Task: estimate the ωB97X-D3(BJ) result for gaseous AuF⁺ (doublet, cation of: gold monofluoride).
Answer: Au–F distance 1.893 Å